Computed values

## (100)-oriented Ba2SrGe6 surface in Immm, t_film = 9.3 Å
DFT (r2SCAN) results
work function φ: 3.20 eV

## InAl7N8 in Cm, neutral In interstitial, 32-atom cell
DFT (r2SCAN) results
maximum displacement of a host atom from its unrelaxed position: 1.194 Å